According to HSE, a Ca–vacancy defect pair (CaHf–VO) in baddeleyite-type hafnia (charge -1, spin 1/2, on the O site with 3 Hf at a mean 2.08 Å, about C1 symmetry, nucleus: O with 3 Hf at 2.09 to 2.22 Å and 1 Ca at 2.33 Å, 4.52 Å from the atom with the most spin) has a net p spin on the atom (in its PAW sphere) of 0.011 electrons.

At the HSE level, a Fe atom occupying a Ge lattice site (FeGe) in argutite (germania) (charge +1, spin 3/2, about D2h symmetry, nucleus: O with 1 Fe at 1.88 Å and 2 Ge at 1.91 Å, 1.88 Å from the atom with the most spin, mean of 2 alike) shows a net p spin on the atom (in its PAW sphere) of -0.021 electrons.